Computed values

r2SCAN meta-GGA predicts that rhombohedral Sc3AlO6 (R-3) has a zero-frequency permittivity ε(0) used in polaron modelling of 13.2 and a mean longitudinal optical phonon energy ħω_LO of 90 meV.